gas-phase dissociative ionization e⁻ + IrMe(CO) → IrMe + CO⁺ + 2 e⁻ by PBE0-D3(BJ)//ωB97X-D3(BJ) (remark: not checked against measurements; includes a large, rough spin-orbit shift) → Eth (thermochemical, 0 K) 16.41 eV
zinc-blende ZnS(110), with one H2S for each top Zn, a third of them split into SH and H, surface Zn atom (bonded to 4 S; 2.0 Å below the surface's top heavy atom; one of 6 alike) by r2SCAN ΔSCF on r2SCAN+rVV10 geometries (remark: its lab check passed, but had no case like this; the surface is metastable, as it has a lower form; its calibration, in a metal, may not carry over) → Zn 2p3/2 binding energy (referenced to the vacuum level, calibrated to one measured line) 1026.65 eV
HfSi₂ (hafnium silicide) (space group Cmcm), 0.2 at.% excess Hf by PBEsol + transition-state theory with r2SCAN vibrations (remark: the same calculation in r2SCAN missed its lab check on diffusion in compounds; a lower path may exist) → Arrhenius activation energy of the b-axis mass-transport diffusion coefficient of complete formula units (not a tracer coefficient) at 300 °C 2.68 eV, common logarithm of the b-axis net-transport diffusivity (not the tracer value) of whole formula units in cm²/s at 100 °C -42.2, common logarithm of the b-axis net-transport diffusivity (not the tracer value) of whole formula units in cm²/s at 300 °C -29.6, common logarithm of the b-axis net-transport diffusivity (not the tracer value) of whole formula units in cm²/s at 400 °C -26.1
free pair of neutral chlorine and cesium atoms, lowest electronic state found, the interaction energy over the bare nuclei's repulsion by scalar-relativistic r2SCAN (remark: not checked against measurements) → screening function χ at an internuclear separation of 0.6 Å 0.0430, screening function χ at an internuclear separation of 0.7 Å 0.0304, screening function χ at an internuclear separation of 0.8 Å 0.0225, screening function χ at an internuclear separation of 0.9 Å 0.0172, screening function χ at an internuclear separation of 1 Å 0.0132, screening function χ at an internuclear separation of 1.1 Å 0.0101
H on S's site in free-standing monolayer GaS by HSE06 hybrid DFT → upper limit of the stable charge-state range 1 e, smallest stable q (signed) -1 e
free pair of neutral gallium and strontium atoms, lowest electronic state found by scalar-relativistic r2SCAN → energy gap between the two lowest electronic configurations found at 0.25 Å 0.71 eV, energy gap between the two lowest electronic configurations found at 0.3 Å 0.45 eV, energy gap between the two lowest electronic configurations found at 0.4 Å 0.20 eV, energy gap between the two lowest electronic configurations found at 0.45 Å 0.74 eV, energy gap between the two lowest electronic configurations found at 0.5 Å 0.06 eV, energy gap between the two lowest electronic configurations found at 0.6 Å 0.02 eV
Ti(NH)Br₄* → Ti(HBr)NBr₃* on N/Ti-terminated TiN(100) by r2SCAN+rVV10//rev-vdW-DF2 (remark: the same calculation in rev-vdW-DF2 missed its lab check; no saddle was found on the path) → energy of the highest point on the proposed path relative to the adsorbed reactant 1.50 eV
NiAs-type NiBi by DFT (PBEsol) → unit-cell edge length a 4.1075 angstrom, c lattice constant 5.1647 angstrom [observed: a = 4.07, c = 5.34 Å (NiAs type, 55 at% Ni)]
atomic H adsorbed on α-cristobalite SiO2(101) with 4.9 single silanols per nm², coverage 0.61 per nm² by ωB97M-V//r2SCAN+rVV10 (remark: the same calculation in r2SCAN+rVV10 missed its lab check) → E_slab+ads − E_slab − E_ads,free 0.02 eV, adsorption energy using one-half the total energy of free H₂ as the zero 2.38 eV
Si substituting for Al at the metastable form of the coincidence interface of IrAl(110) with O-terminated α-quartz SiO2(0001), substituting for Al 1.6 Å from the interface plane, one solute atom per 1.27 nm², matched at 10:6 surface cells, rotated by 0°, SiO2 strained by 1.4% and -0.6% by r2SCAN meta-GGA (remark: not checked against measurements; an idealized interface, with no sites tried inside the SiO2; the partner has distorted; the clean interface may be only metastable; the host has moments that may be an artifact) → bulk-to-segregation-site energy difference for the solute, substitutional in bulk IrAl as reference (negative = exothermic segregation) -1.43 eV
Ru(0001) surface with a 1/4 ML p(2×2) oxygen adlayer in hcp hollow sites, C atom (in C6H18N3Si; bonded to 3 H and N; one of 6 alike) of reacted SiH(NMe2)3 (split into C6H18N3Si (on O) and H (on Ru)), coverage 0.99 per nm² by r2SCAN ΔSCF on r2SCAN+rVV10 geometries (remark: its lab check passed, but had no case like this; other products may be lower; the hole is probably overscreened in this small cell) → C 1s binding energy (referenced to the Fermi level, calibrated to one measured line) 286.17 eV
gas-phase dissociative electron attachment e⁻ + HfCl3(StBu) → HfCl2(StBu) + Cl⁻ by r2SCAN-D4//ωB97X-D3(BJ) (remark: not checked against measurements) → Eth (thermochemical, 0 K) 1.73 eV
gas-phase dissociation SnH3(OSiMe3) → SnH3 + OSiMe3 by ωB97M-V//ωB97X-D3(BJ) (remark: not checked against measurements) → D_0 4.03 eV
AlH(CH₃)₂Cl* decomposition to AlH(CH₃)Cl* + CH₃* on an Al-terminated γ-TiAl(110) slab by harmonic transition-state theory on rev-vdW-DF2 (remark: this method missed its lab check on barriers; a bond is so stretched that an adsorbate may be little more than its pieces; a lower path, on which other bonds change too, may exist; further bonds break past the saddle) → log10(k1/s⁻¹), forward step, T = 200 °C 9.3, log10(k1/s⁻¹), forward step, T = 300 °C 9.9, log10(k1/s⁻¹), forward step, T = 400 °C 10.3
Ti_Mo-V_Se defect pair in a free-standing 2H-MoSe₂ monolayer by HSE06 hybrid DFT (remark: not checked against measurements) → formation energy when neutral (from hcp Ti, bcc Mo and solid Se) 2.17 eV
chlorine replacing nickel at a Σ5 (210)[001] symmetrical tilt boundary in CsCl-structured NiAl, 1.36 solute atoms per nm² by LAK + Landauer transport (remark: the same calculation in r2SCAN missed its lab check on pure metals' clean boundaries; may not be converged) → solute-induced increase in specific grain boundary resistance 0.127 fΩ m², resistance-area product 0.978 fΩ m², ⟨R⟩, average electron reflection probability 49.8 %, Landauer conductance divided by cross-sectional area 0.5092 ×10¹⁵ S/m²